Calculated properties

the reaction SiCl2I2* → SiCl2I* + I* on Si-terminated C54-TiSi2(111) by RPBE//rev-vdW-DF2 → energy of the transition state relative to the gas-phase reactant 0.65 eV
the reaction CH3CH(CH3)OH* → CH3CH(CH3)O* + H* on Ru(0001) precovered with 1.9 (EtCp) per nm², 1.59 nm² cell by optB88-vdW//rev-vdW-DF2 (remark: the same calculation in rev-vdW-DF2 missed its lab check on clean surfaces' barriers; any barrier to entering the layer is left out) → energy of the transition state relative to the gas-phase reactant -0.40 eV
dissociation of SiF3CH3* into SiF2CH3* and F* on the Si-terminated (112) surface of tetragonal MoSi2 precovered with 14.5 F atoms/nm², 1.24 nm² cell by RPBE//rev-vdW-DF2 (remark: the layer has a lower arrangement that the search missed; the surface itself rearranges; counts from the reactant's rearranged layer; the top may be too high, as its layer is in a higher form than the reactant's; may include a further rebuilding of the surface) → energy of the transition state relative to the gas-phase reactant 3.20 eV, energy of the transition state less that on the clean surface, both relative to the gas 1.78 eV
surface step SiHI3(ads) → SiHI2(ads) + I(ads) on CsCl-structured RuSi(110) with mixed Ru/Si termination by RPBE//rev-vdW-DF2 (remark: it probably has a faster way to split; DFT didn't follow the whole path) → energy of the transition state relative to the gas-phase reactant 0.46 eV
reaction AlH3(N(CH3)3)* → AlH3* + N(CH3)3* on Al-terminated RuAl(100) precovered with 14.9 Al per nm², 1.07 nm² cell by RPBE//rev-vdW-DF2 (remark: the barrier may be far too high, as the path may not begin at the reactant's lowest pose; the layer is metastable; only an estimate, as no saddle converged) → energy of the transition state relative to the gas-phase reactant 0.15 eV, energy of the transition state less that on the clean surface, both relative to the gas 0.81 eV
MoOCl4* → MoOCl3* + Cl* on Mo(321) precovered with 10.8 O/nm², 1.11 nm² cell by RPBE//rev-vdW-DF2 (remark: the barrier may be too high, as the path starts above the reactants' lowest state; the layer rearranges into a higher form than its reference, and a lower one may exist) → energy of the transition state relative to the gas-phase reactant -0.22 eV, energy of the transition state less that on the clean surface, both relative to the gas 4.37 eV
Si3H8* fragmentation step giving SiH3SiH2* + SiH3* on a CoSi(100) slab with an Co/Si mixed termination by optB88-vdW//rev-vdW-DF2 (remark: the same calculation in rev-vdW-DF2 missed its lab check; it probably has a faster way to split) → energy of the transition state relative to the gas-phase reactant -2.78 eV
bond scission step SiI3N(C(CH3)(NCH3))(CH3)* → SiI2N(C(CH3)(NCH3))(CH3)* + I* on the Si termination of CoSi2(111) by optB88-vdW//rev-vdW-DF2 (remark: the same calculation in rev-vdW-DF2 missed its lab check) → energy of the transition state relative to the gas-phase reactant -0.65 eV
the reaction Al(C2H5)2(EtCp)* → Al(C2H5)(EtCp)* + C2H5* on Al/Ni-terminated NiAl(110) by r2SCAN+rVV10//rev-vdW-DF2 (remark: the same calculation in rev-vdW-DF2 missed its lab check; the path may not begin at the reactant's pose) → energy of the transition state relative to the gas-phase reactant -1.31 eV
the reaction ZnCl2* → ZnCl* + Cl* on Rh(111) precovered with 11.9 Zn per nm², 1.01 nm² cell by r2SCAN+rVV10//rev-vdW-DF2 (remark: the same calculation in rev-vdW-DF2 missed its lab check on clean surfaces' barriers; the surface itself rearranges; the slab's lower magnetic state isn't used; the top lies below the separated reactants or products) → energy of the transition state relative to the gas-phase reactant -3.39 eV
dissociation of adsorbed SiCl2I2 into adsorbed SiClI2 and an adsorbed Cl atom on Si-terminated IrSi(011) (axes b < a < c) by RPBE//rev-vdW-DF2 (remark: only an estimate, as no saddle converged) → energy of the transition state relative to the gas-phase reactant 1.07 eV
reaction AlCpI2* → AlCpI* + I* on Al-terminated θ-CuAl2(001) by RPBE//rev-vdW-DF2 → energy of the transition state relative to the gas-phase reactant -0.88 eV
the reaction AlFI2* → AlI2* + F* on Al/Co-terminated CoAl(110) by RPBE//rev-vdW-DF2 (remark: the barrier may be too low, as DFT didn't follow the whole path) → energy of the transition state relative to the gas-phase reactant -0.29 eV
cyclo[C(CH2CH3)(SiH3)CHCHCHCH]* -> cyclo[C(CH2CH3)(SiH2)CHCHCHCH]* + H* on Si-terminated NiSi2(111) by RPBE//rev-vdW-DF2 → energy of the transition state relative to the gas-phase reactant 1.14 eV
reaction SiCl2I2* → SiCl2I* + I* on Si-terminated ZrSi2(021) (axes c < a < b) by RPBE//rev-vdW-DF2 (remark: the saddle is mainly another motion than the bond's breaking; the top lies below the separated reactants or products) → energy of the transition state relative to the gas-phase reactant 0.30 eV
bond scission of adsorbed SiH2I2 that gives SiH2I* and I* on copper (111) by RPBE//rev-vdW-DF2 (remark: it probably has a faster way to split) → energy of the transition state relative to the gas-phase reactant -0.69 eV